Computed values

We ran HSE06 on 2H-Si0.5Ge0.5 (-1.5% strain applied along the [1-100] axis) and found that its computed direct band gap is 1.149 eV.

When Sc3InN4 (space group R-3m) (-0.75% uniaxial strain along [1-100]) is calculated with WC, the computed direct band gap is 1.591 eV.

When 15R-silicon carbide (biaxially strained by +1% in the (0001) plane) is calculated with HSE06, the computed direct band gap is 4.284 eV. When unstrained SiC (3C, F-43m) is measured, the smallest direct gap is 6.0 eV (298 K).

We ran HSE06@PBE on Al3 As2 P1 (space group I-4m2) (+2.4% strain applied along the [001] axis) and found that its computed direct band gap is 2.576 eV.

When TiSiO4 (titanium orthosilicate) (space group Cmmm) is calculated with GW (G0W0 from PBE), the computed direct band gap is 2.770 eV.

When Al3 O6 Y1 (space group R3) is calculated with LDA, the computed direct band gap is 5.036 eV.

We ran r²SCAN+D3(BJ) on Bi2S3 (bismuth sulfide) (space group R-3m) (biaxially strained by -1.5% in the (0001) plane) and found that its computed direct band gap is 1.108 eV. Measurements on Bi2S3 (Pnma) find a smallest direct gap of 1.7 eV (electrodeposited film).

We ran LDA on an isolated sheet of Bi1 Sb3 Te6 and found that its computed direct band gap is 0.893 eV.

We ran HSE06@PBE on ordered Mg0.5Cd0.25Zn0.25O (space group P3m1) and found that its computed direct band gap is 2.129 eV.

We ran LDA on ordered PbZr0.5Ti0.5O3 (space group P4/mmm) (using the Ba2ZrTiO6 cell parameters) and found that its computed direct band gap is 2.145 eV.

We ran LDA on cubic lanthanum aluminate (space group Pm-3m) (under 9 GPa) and found that its computed direct band gap is 3.581 eV. In the lab, LaAlO3 (perovskite, R-3c) at ambient pressure shows a band gap of 5.6 eV.

When Al4Se3S (space group P3m1) is calculated with PBE0@PBE, the computed direct band gap is 3.750 eV.